Calculated properties

NiRhSi4 [P4/mmm]
functional: HSE06
remark: doubtful: it includes the strain energy of another functional's geometry
enthalpy of mixing ΔH_mix from the Fm-3m end members NiSi2 and RhSi2: -39.97 meV atom⁻¹